Simulation summary

## clean CoSi₂(111) surface with Si–Co–Si trilayer termination, surface Si atom (bonded to 3 Co and 3 Si, and to S of the adsorbate; level with the adsorbate-free surface's top heavy atom) beside reacted SF4 (split into FS (on Co and Si) and 3 × F (on Si)), adsorption density 0.91 nm⁻²
r2SCAN+rVV10 results
remark: other products may be lower
length of the shortest silicon–cobalt bond: 2.23 Å
maximum Si–Co bond length: 2.35 Å
min. Si-Si bond distance: 2.52 Å
d_max(Si–Si): 2.59 Å
silicon–sulfur bond distance to the adsorbate: 2.18 Å